DFT results

- rock salt AlN with B on 4.17% of the cation sites and Gd on 4.17% of the cation sites, stress-free, one quasi-random Al44B2Gd2N48 cell: r2SCAN+rVV10 (remark: this method missed its lab check) ΔE relative to wurtzite 376.8 meV per formula unit
- zinc blende AlN with Li on 8.33% of the cation sites and V on 8.33% of the cation sites, stress-free, one quasi-random Al40Li4V4N48 cell: HSE06 on r2SCAN+rVV10 geometries (remark: not checked against measurements; a structure wasn't relaxed in its final electronic state; a structure has almost no gap, so the k-mesh may be too coarse; an electronic state is unsure) ΔE relative to wurtzite -6.7 meV per formula unit
- layered hexagonal (held flat) Al0.67Sc0.33N with Mg on 4.17% of the cation sites and Ti on 4.17% of the cation sites, stress-free, one quasi-random Al28Sc16Ti2Mg2N48 cell: HSE06 on r2SCAN+rVV10 geometries (remark: not checked against measurements) ΔE relative to wurtzite 40.7 meV per formula unit
- held-flat layered hexagonal Al0.75Sc0.25N with As on the anion site at 2.08% occupancy, fully relaxed, single Al36Sc12N47As SQS: PBEsol (remark: not checked against measurements) ΔE relative to wurtzite 124.8 meV per formula unit
- cubic rocksalt (B1) GaN with strontium and zirconium substituting 4.17% and 4.17% of the cations, respectively, fully relaxed, single Ga44Sr2Zr2N48 SQS: r2SCAN+rVV10 (remark: this method missed its lab check) ΔE relative to wurtzite 762.2 meV per formula unit
- AlN:Mg,W (12.5 and 4.17 cat%, respectively), layered hexagonal structure with the layers fixed flat, fully relaxed, single Al40Mg6W2N48 SQS: r2SCAN+rVV10 (remark: not checked against measurements) ΔE relative to wurtzite 128.7 meV per formula unit
- zinc blende ZnO with Sn on 4.17% of the cation sites and compensating vacancies on 4.17% of the cation sites, stress-free, one quasi-random Zn44Sn2O48 cell: r2SCAN+rVV10 (remark: not checked against measurements) ΔE relative to wurtzite 26.7 meV per formula unit
- GaN:Li,Hf (8.33 and 16.7 cat%, respectively), layered hexagonal structure with the layers fixed flat, fully relaxed, single Ga36Hf8Li4N48 SQS: HSE06 on r2SCAN+rVV10 geometries (remark: not checked against measurements) ΔE relative to wurtzite 266.2 meV per formula unit
- zinc blende ZnS doped with 4.17% Mg on the cation sites, fully relaxed, single Zn46Mg2S48 SQS: HSE06 on r2SCAN+rVV10 geometries (remark: not checked against measurements) ΔE relative to wurtzite -2.5 meV per formula unit
- layered hexagonal ZnO (layers constrained to be planar) doped with 4.17% Li on the cation sublattice and charge-compensated by 2.08% vacancies on the O sublattice, fully relaxed, single Zn46Li2O47 SQS: PBEsol (remark: not checked against measurements) ΔE relative to wurtzite 101.8 meV per formula unit
- cubic rocksalt (B1) AlN with lithium and hafnium substituting 12.5% and 25% of the cations, respectively, fully relaxed, single Al30Hf12Li6N48 SQS: HSE06 on r2SCAN+rVV10 geometries (remark: the same calculation in r2SCAN+rVV10 missed its lab check) ΔE relative to wurtzite 74.3 meV per formula unit
- Al0.67Sc0.33N in the zinc blende structure with As on 2.08% of anion sites, fully relaxed, single Al32Sc16N47As SQS: r²SCAN (remark: not checked against measurements) ΔE relative to wurtzite 104.3 meV per formula unit
- zinc blende ZnO doped with 16.7% Ca on the cation sites, fully relaxed, single Zn40Ca8O48 SQS: PBEsol (remark: not checked against measurements) ΔE relative to wurtzite 28.5 meV per formula unit
- cubic rocksalt (B1) GaN with lithium and zirconium substituting 12.5% and 25% of the cations, respectively, fully relaxed, single Ga30Zr12Li6N48 SQS: r2SCAN+rVV10 (remark: this method missed its lab check) ΔE relative to wurtzite 278.1 meV per formula unit
- Sr-doped layered hexagonal Zn0.67Mg0.33O (4.17% of cation sites, layers held flat), fully relaxed, single Zn30Mg16Sr2O48 SQS: PBEsol (remark: not checked against measurements) ΔE relative to wurtzite 64.4 meV per formula unit
- cubic rocksalt (B1) Al0.75Sc0.25N with magnesium and zirconium substituting 8.33% and 8.33% of the cations, respectively, fully relaxed, single Al28Sc12Zr4Mg4N48 SQS: r2SCAN+rVV10 (remark: this method missed its lab check) ΔE relative to wurtzite 59.4 meV per formula unit